Compound; System; Theory; Remark; Quadrupole coupling C_Q of ¹⁷O [MHz]; Field-gradient asymmetry η
glassy InGaZnO4; "O atom (bonded to 1 In, 2 Ga and 1 Zn; 3.60 Å from the defect) at interstitial H (charge +1; as a hydroxyl; nearest metals Ga at 2.5 Å, Zn at 2.5 Å, Zn at 2.7 Å, Ga at 2.7 Å and Ga at 2.8 Å)"; r2SCAN; "such values missed their lab check; a learned potential made the glass; includes a lasting rearrangement of the glass"; 3.06; 0.57